Computed values

antiferroelectric NaCN
functional: r2SCAN, of the electrons alone, at long wavelengths
refractive index: 1.483
birefringence: 0.127
lab value: NaCN (Fm-3m): refractive index = 1.452 (at 589 nm, 298 K)

CsClF (space group I4/mmm)
functional: HSE06, of the electrons alone, at long wavelengths
refractive index: 1.554
birefringence: 0.301